DFT results

[LAK on r²SCAN geometries] amorphous InGaZnO4 of low density (5.24 g/cm³), O atom (bonded to 1 Ga and 2 Zn; 3.16 Å from the defect) at interstitial H (charge -1; as a hydroxyl; nearest metals Zn at 2.3 Å, Zn at 2.6 Å, In at 2.9 Å, In at 3.0 Å and In at 3.3 Å) (remark: such values missed their lab check; a learned potential made the glass; metals trap two of the electrons, and in HSE06 such forms are almost never as stable as charge +1): electric quadrupole coupling constant C_Q of the O-17 nucleus = 3.82 MHz
[scalar-relativistic MP2] pair of neutral Fe and As atoms in vacuum, lowest state identified, atoms colliding head-on, vs. initial relative kinetic energy (remark: not checked against measurements; less sure, as one determinant describes the pair poorly): closest-approach distance at 100 eV = 1.005 Å